| Compound | Space group | System | Functional | Remark | Result |
|---|---|---|---|---|---|
| wz-AlN with O impurities on 6.25% of anion lattice sites, compensated by vacancies on 2.08% of cation lattice sites | - | (0001) film at +2% biaxial strain, Al47N45O3 cell | DFT-LDA | the same calculation in r2SCAN+rVV10 missed its lab check | ε∞ (E ⊥ c) 4.39; out-of-plane optical dielectric constant (parallel to c) 4.56 |
| amorphous In-Ga oxide (In:Ga = 1:2) | - | O atom (bonded to 1 In and 2 Ga; 3.48 Å from the defect) at an O vacancy (charge 0; the missing O was bonded to 1 In and 3 Ga; nearest metals In at 1.8 Å, Ga at 1.9 Å, Ga at 2.3 Å, Ga at 2.3 Å and Ga at 3.2 Å) | r²SCAN | not checked against measurements; a learned potential made the glass; with the core hole its sign may differ | initial-state oxygen 1s core-electron binding energy minus its mean value in the film without defects -0.51 eV; O 1s binding energy shift in the initial-state approximation, relative to the same atom without the defect 0.03 eV |
| polar Pca2₁ ZrO2 with cation-site fractions of 12.5% Sc and 12.5% Nb | - | stress-free, one quasi-random Zr24Sc4Nb4O64 cell | GGA-PBEsol | - | mean static relative permittivity at constant strain 28.0; ε_11^S (static, a = long axis) 24.2; static relative permittivity ε_r along the b axis at constant strain 30.6; low-frequency dielectric constant along [001], the polar axis, at constant strain 29.3 |
| formation of the In(SiH3)2⁻ product ion from gas-phase In(SiH3)3⁻ by SiH3 loss | - | - | ωB97M-V//ωB97X-D3(BJ) | not checked against measurements | reaction energy for dissociation at 0 K 2.09 eV |
| OH-terminated m-HfO2(-111) (terminal OH: 2.3 nm⁻², bridging OH: 2.3 nm⁻²) | - | Br atom (bonded to Hf of the surface; accepting 2 H bonds from O) of reacted HBr (split into Br (on Hf) and H (on O)), coverage 0.76 per nm² | PBEsol ΔSCF on r²SCAN+rVV10 geometries | not checked against measurements; other products may be lower | ΔBE(Br 3d5/2) vs. Br bonded to H in HBr(g) -3.56 eV |
| the aqueous conversion of [Fe(C6H5O2)(H2O)4]²⁺ (octahedral, sextet, ligand bound by 1 phenolic O and 1 phenolic OH, protonated at coordinated phenolic O) to [Fe(C6H5O2)(H2O)5]²⁺ (octahedral, sextet, ligand bound by 1 phenolic O, protonated at phenolic O) | - | balanced by liquid water; ligand, in any protonation state: catecholate | LC-ωPBE-D3(BJ)/SMD//B3LYP-D4 with no outer waters | not checked against measurements; a ligand is largely a radical, so the oxidation state is only formal | standard free energy change ΔG° at 25 °C 18.0 kJ/mol |
| gaseous BeI⁻ | - | singlet, anion of: beryllium monoiodide | ωB97X-D3(BJ) | - | distance between Be and I 2.466 Å |
| In0.5Ga0.5As grown pseudomorphically on InP(001) | - | As atom (bonded to 2 Ga at 2.49 Å and 2 In at 2.62 Å; 9.6 Å into the In0.5Ga0.5As from the interface) in a stack | PBEsol ΔSCF on HSE06 geometries | atoms' shifts narrowly missed their lab check; one small model of the interface; the alloy is an ordered stand-in | As 3d chemical shift from the average binding energy in the bulk-like region of the In0.5Ga0.5As 0.00 eV; initial-state shift ΔE_B of the As 3d level relative to its mean in the interior of the In0.5Ga0.5As 0.00 eV; As 3d binding-energy shift due to final-state effects (reference: average line inside the In0.5Ga0.5As) 0.00 eV |
| aqueous acid attack by H3O⁺ on cluster-modeled SiO2 (Si(OH)3-OSi(OH)3) with hydrolytic Si-O bond rupture | - | 3 further explicit waters, etchant at 1 mol/L, associative path | LC-ωPBE-D3(BJ)/SMD//B3LYP-D4 | this method missed its lab check; probably too high, as the hydronium must stay beside the bond | Gibbs free energy of the reactant complex relative to the separated reactants at 25 °C 24.4 kJ/mol; first transition-state free energy with respect to infinitely separated reactants (silicon–oxygen bond formation and hydrogen transfer, 25 °C) 90.8 kJ/mol; G(adduct intermediate) − G(separated reactants) at 25 °C 82.9 kJ/mol; Gibbs energy of the Si–O cleavage/H-transfer transition state TS2 at 25 °C relative to the reactants at infinite separation 86.3 kJ/mol; product-complex free energy at 25 °C, referenced to the free reactants 50.9 kJ/mol |
| hydroxylated (101) surface of α-cristobalite SiO2, 4.9 OH nm⁻², all single silanols | - | reaction O-H* + Mo(NtBu)2(NMe2)2 → O-Mo(NtBu)2(NMe2)* + HNMe2 (first ligand exchange), 1.63 nm² cell | HSE06-D3(BJ)//r²SCAN+rVV10 | not checked against measurements | reactant adsorption energy (negative if bound) -1.29 eV; reaction energy from separated reactants to separated products -1.33 eV; energy of the separated products relative to the separated reactants, at the best site found -1.51 eV; E_rxn with the gaseous product still adsorbed, relative to the separated reactants -1.66 eV; E_des (product) 0.33 eV |
| wurtzite AlN containing 33.3 at.% gadolinium relative to total cations | - | (0001) film at +1% biaxial strain, one quasi-random Al32Gd16N48 cell, uniform polarization reversal through the layered hexagonal structure | GGA-PBEsol | the same calculation in r2SCAN+rVV10 missed its lab check; real films switch at far lower fields | intrinsic coercive field for forward switching, from the steepest slope of the energy path 26.7 MV/cm; backward intrinsic coercive field (maximum-slope estimate from the switching path) 27.2 MV/cm |
| Cu2O | Pn-3m | tantalum-for-copper substitution, with the pure elements as reservoirs | HSE | a hybrid suits this metal reservoir poorly; not checked against measurements | defect formation energy E^f for a mid-gap Fermi level 1.30 eV; ground-state defect charge for E_F − E_V = E_g/2 1 e; formation energy in the +3 charge state with the Fermi level at the valence band maximum -0.21 eV; formation energy in the +1 charge state with the Fermi level at the valence band maximum 0.29 eV; formation energy in the 0 charge state with the Fermi level at the valence band maximum 1.49 eV; formation energy in the -1 charge state with the Fermi level at the valence band maximum 2.92 eV |
| otherwise H-terminated Si(111) | - | gain peak (mostly the Si-H stretch of SiH bonded to three Si) in the infrared difference spectrum (after less before, reacting groups only, field normal to the surface, 20 cm-1 line width) of the step GeH4(g) → GeH3* + H* (at two neighbouring top atoms (bare Si and bare Si)), 1.2 nm² cell | r²SCAN+rVV10 | the product may have lower forms | band position (harmonic approximation) 2149 1/cm |
| clean ruthenium (0001) surface | - | reaction [C4H7O]* + Hf(MeCp)2Me(OMe) → Me* + [C4H7O]Hf(MeCp)2(OMe)* (Hf(MeCp)2Me(OMe) = methoxo(methyl)bis(methylcyclopentadienyl)hafnium) at a full inhibitor layer of butanal (bound by butanal → C4H7O* + ½ H2; 3.8 per nm²), 1.57 nm² cell | r²SCAN+rVV10 | an unconfirmed saddle | net Bader charge of the reacting Ru atom at the TS 0.25 e; net Bader charge of the reacting O atom at the TS -1.14 e; net Bader charge of the reacting Hf atom at the TS 2.24 e; net Bader charge of the reacting C atom at the TS -0.45 e |
| S segregated to the Σ75 (3 -4 0)/(2 -11 10) asymmetric grain boundary (52.2°) in fcc Cu | - | lowest arrangement found, 2.09 solute atoms per nm² | r²SCAN | the solute changed the boundary's structure | smallest distance between an sulfur atom and any copper atom 2.25 Å; mean Bader charge on solute S -0.79 e; mean Voronoi cell volume of solute S 12.4 Å³ |
| reaction of [Ir(NH3)(H2O)5]³⁺ with NH3 in water to yield [Ir(NH3)2(H2O)4]³⁺ and H2O | - | - | ωB97M-V/SMD//B3LYP-D4 with no outer waters | this method missed its lab check; the method's mean absolute error on like measurements is 8.1 log units | log10 K_assoc at T = 25 °C 14.7; Δ_rG° at 25 °C -83.7 kJ/mol |
| gas-phase EI fragmentation LaF2 + e⁻ → [LaF]⁺ + F + 2e⁻ | - | - | B2GP-PLYP-D3(BJ)//ωB97X-D3(BJ) | not checked against measurements | 0 K thermochemical threshold energy 12.20 eV |
| the gas-phase dissociative ionization e⁻ + SbH2(vinyl) → SbH2⁺ + C2H3 + 2 e⁻ | - | - | CCSD(T)//ωB97X-D3(BJ) | not checked against measurements | 0 K thermochemical threshold energy 11.31 eV |
| wurtzite CoO(0001) with 5.7 bridging OH per nm² (a model of cobalt's native oxide) | - | reaction Ru(dmbd)(CO)3 → Ru(dmbd)(CO)2* + CO (Ru(dmbd)(CO)3 = tricarbonyl(2,3-dimethylbutadiene)ruthenium), 1.40 nm² cell | rev-vdW-DF2//r²SCAN+rVV10 | not checked against measurements; this method nearly closes the oxide's gap | ΔE_r for forming the adsorbed products from the non-interacting reactants -0.22 eV; reaction energy from the separated reactants to the separated products 0.17 eV; byproduct desorption energy, E_des 0.39 eV |
| underdense amorphous InGaZnO4 of density 5.24 g/cm³ | - | Zn atom (neighbours O at 1.93, 1.93, 1.95 and 2.17 Å; nearest metal Ga at 2.85 Å; 2.53 Å from the defect) at interstitial H (charge +1; as a hydroxyl; nearest metals Ga at 2.5 Å, Zn at 2.5 Å, Zn at 2.9 Å, In at 3.1 Å and In at 3.4 Å) | r²SCAN ΔSCF | not checked against measurements; a learned potential made the glass; without the cell's charged background, about 0.2 eV higher per unit of positive charge | Zn 2p chemical shift in binding energy, referenced to the average of all Zn sites in the defect-free film 0.57 eV |
| OH-terminated amorphous Al2O3 (7.2 OH nm⁻²) | - | bis(tert-butylimido)bis(dimethylamido)molybdenum adsorbed on a full inhibitor layer of ethanol (bound by EtOH + OH* → C2H5O* + H2O; 5.4 per nm²), less one molecule per cell,, 1.11 nm² cell | transition-state theory on ωB97M-V//r²SCAN+rVV10 | not checked against measurements; crowded by its periodic images; one patch of a glass that a learned potential made; the slab has a lower form; with estimated vibrations | Arrhenius E_des for intact molecular desorption at 250 °C 1.06 eV; base-10 logarithm of the rate constant for desorption of the intact molecule in s⁻¹ at 150 °C 7.1; base-10 logarithm of the rate constant for desorption of the intact molecule in s⁻¹ at 250 °C 9.5; base-10 logarithm of the rate constant for desorption of the intact molecule in s⁻¹ at 350 °C 11.1 |
| thermal ALD of Rh on Rh(111) from Rh(acac)3, then N2H4 | - | doses: 10 Pa for 2 s then 100 Pa for 10 s, with 5 s purges, acac: acetylacetonate | a mean-field microkinetic model on r²SCAN+rVV10//rev-vdW-DF2 (worse than guessing on published processes) | this model missed its lab check; the model has no sink for the precursor's carbon, so any that stays limits growth; the slab's lower magnetic state isn't used | lowest deposition temperature within the ALD window, scanned from 50 to 400 °C 250 °C |
| clean TiN(100) surface | - | ordered monolayer of the sulfonic acid C12H26O3S (R-SO3H → RSO3* + ½ H2, R = dodecyl), 4.48 molecules per nm², 2 per cell | rev-vdW-DF2 | not checked against measurements | per-molecule reaction energy ΔE_r (from the uncoated surface and gaseous reactant, ΔE_r < 0 favorable) -3.55 eV; reaction energy per unit area relative to the uncoated surface and gas-phase molecules (negative = favorable) -15.9 eV/nm²; φ (uncoated substrate) 3.19 eV |
| surface reaction AlH(CH3)_ads → AlH_ads + CH3_ads on Al3Ti(110), Al termination | - | - | RPBE//rev-vdW-DF2 | the saddle is mainly another motion than the bond's breaking | activation energy from the adsorbed reactant 0.61 eV |